DFT results

* amorphous SiO2 with 4.1 OH per nm², reaction O-H* + MoF6 → O-MoF5* + HF at a full inhibitor layer of acetic acid (bound by AcOH + OH* → C2H3O2* + H2O; 3.4 per nm²), 1.45 nm² cell: r2SCAN+rVV10 (remark: one patch of a glass that a learned potential made; the slab has a lower form) dTS(H–F), reacting atoms 1.07 Å, dTS(Mo–O), reacting atoms 2.10 Å, dTS(O–H), reacting atoms 1.32 Å, dTS(Mo–F), reacting atoms 2.18 Å